Formula, Symmetry, Case, Method, Result
Mg4CdZnO6, "P-3m1, #164", "under uniaxial strain of -2.4% in the [0001] direction, other dimensions fixed", r2SCAN, mean nearest-neighbor separation 2.112 Å; smallest first-neighbour distance of cadmium 2.304 Å; longest Cd bond length in the first coordination shell 2.304 Å
HfZrIn, P4/nmm, "-3.6% biaxial strain in the (110) plane, other dimensions held", r2SCAN, mean nearest-neighbor separation 2.870 Å; smallest first-neighbour distance of hafnium 2.870 Å; longest Hf bond length in the first coordination shell 3.266 Å
Sc5AuS8, "F-43m, #216", with the lattice vectors of Sc5AgS8, r2SCAN, mean nearest-neighbor separation 2.495 Å; average distance from the Au site to its 4 nearest neighbors 2.488 Å
ordered Rb2Se0.5Te0.5, "P4/mmm, #123", with the lattice vectors of K4SeTe, r2SCAN, mean nearest-neighbor separation 3.395 Å; average distance from the Rb site to its 10 nearest neighbors 3.756 Å
Hg2Cd3S4Se, R3m, on the lattice of Hg2Zn3S4Se, r2SCAN, mean nearest-neighbor separation 2.429 Å; average distance from the Cd site to its 4 nearest neighbors 2.434 Å
InAl5As3Bi3, "P3m1, #156", with the lattice vectors of InAl5As3Sb3, r2SCAN, mean nearest-neighbor separation 2.544 Å; average distance from the Bi site to its 4 nearest neighbors 2.660 Å
LiZrCu4, "F-43m, #216", under +4.5% shear between [110] and [001], r2SCAN, mean nearest-neighbor separation 2.539 Å; smallest first-neighbour distance of copper 2.393 Å; longest Cu bond length in the first coordination shell 2.508 Å
MgCdSe2, P-4m2, "+1.5% biaxial strain in the (100) plane, other dimensions held", r2SCAN, mean nearest-neighbor separation 2.630 Å; smallest first-neighbour distance of magnesium 2.600 Å; longest Mg bond length in the first coordination shell 2.616 Å
Pb3SrNb2O9, "P-3m1, #164", with the lattice vectors of Ba3SrNb2O9, HSE06, mean nearest-neighbor separation 2.102 Å; average first-shell bond length around the Pb site 2.851 Å
BiIn2SbTe6, "Cm, #8", under +2.25% shear between [100] and [010], r2SCAN+D3(BJ), mean nearest-neighbor separation 2.957 Å; smallest first-neighbour distance of indium 2.918 Å; longest In bond length in the first coordination shell 3.116 Å
Mg2CoSn, P63/mmc, "+2% uniaxial strain along [11-20], other dimensions held", r2SCAN, mean nearest-neighbor separation 2.686 Å; smallest first-neighbour distance of cobalt 2.546 Å; longest Co bond length in the first coordination shell 2.991 Å
V2Se, "P4/nmm, #129", with the lattice vectors of V2Te, r2SCAN+D3(BJ), mean nearest-neighbor separation 2.567 Å; average distance from the Se site to its 9 nearest neighbors 2.850 Å
Mg2SnSiAs4, I-4, on the lattice of Cd2SnSiAs4, r2SCAN, mean nearest-neighbor separation 2.476 Å; average distance from the Mg site to its 4 nearest neighbors 2.644 Å
TaAl, "P4/nmm, #129", with the lattice vectors of WAl, r2SCAN, mean nearest-neighbor separation 2.670 Å; average distance from the Ta site to its 14 nearest neighbors 2.896 Å
Sc4Zr2Al2ON, "I4/mmm, #139", with the lattice vectors of Sc4Zr2In2ON, PBEsol, mean nearest-neighbor separation 2.377 Å; average distance from the Al site to its 12 nearest neighbors 3.126 Å
TiNb5W2Al4, "I4mm, #107", under +3.6% shear between [110] and [001], r2SCAN, mean nearest-neighbor separation 2.756 Å; smallest first-neighbour distance of titanium 2.758 Å; longest Ti bond length in the first coordination shell 3.357 Å
ordered GaTe0.75Se0.25, "P3m1, #156", under +1.5% shear between [0001] and [11-20], HSE06+D3, mean nearest-neighbor separation 2.531 Å; smallest first-neighbour distance of selenium 2.535 Å; longest Se bond length in the first coordination shell 2.536 Å
Ti2SSeTe2, Pm, on the lattice of Hf2SSeTe2, r2SCAN+D3(BJ), mean nearest-neighbor separation 2.594 Å; average distance from the Ti site to its 6 nearest neighbors 2.677 Å
SrMgLa2, "Pmm2, #25", with the lattice vectors of CaMgLa2, r2SCAN, mean nearest-neighbor separation 3.402 Å; average distance from the Sr site to its 12 nearest neighbors 3.739 Å
Ti2SnS3Se3, "P3m1, #156", with the lattice vectors of Hf2SnS3Se3, r2SCAN+D3(BJ), mean nearest-neighbor separation 2.562 Å; average distance from the Ti site to its 6 nearest neighbors 2.564 Å
Pb4MgS5, "R-3m, #166", with the lattice vectors of Pb4CdS5, HSE06, mean nearest-neighbor separation 2.907 Å; average distance from the Mg site to its 6 nearest neighbors 2.752 Å
VW2CN2, "Amm2, #38", with the lattice vectors of NbW2CN2, r2SCAN, mean nearest-neighbor separation 2.195 Å; average distance from the V site to its 6 nearest neighbors 2.206 Å
BiSbGeO5, "Cm, #8", "under uniaxial strain of +2.4% in the [001] direction, other dimensions fixed", r2SCAN, mean nearest-neighbor separation 1.903 Å; smallest first-neighbour distance of germanium 1.733 Å; longest Ge bond length in the first coordination shell 1.798 Å
YGe2, "P6/mmm, #191", with the lattice vectors of YSi2, r2SCAN, mean nearest-neighbor separation 2.596 Å; average distance from the Ge site to its 3 nearest neighbors 2.351 Å